Computed values

Crystal & Space group & Method & Remark & ΔEf [eV per atom] \\
\hline
PtAg3CuAl3 & P4mm & PET-OMat-S (machine-learned potential) & - & -0.2 \\
Al2NP & P3m1 & DFT (LDA) & doubtful: it includes the strain energy of another functional's geometry & -0.6 \\